Compound & Symmetry & System & Theory & Polarization contrast in reflectance at 1000 nm [points] \\
\hline
HfN & P6_3/mmc & wavelength: 1000, thickness: 10 & r2SCAN meta-GGA & 20 \\